According to r2SCAN, interphase-boundary diffusion of Ta along coincidence-matched Rh(111)/O-terminated α-quartz SiO2(0001) (13:4 supercell match, relative rotation 13.9°, with the strain (-1.5% and -1.5%) applied to SiO2) (remark: this method missed its lab check; an idealized interface; metastable, as the host can rebuild around the defect) has an energy of the Ta interstitial or interstitialcy above the most stable state of Ta there of 1.27 eV.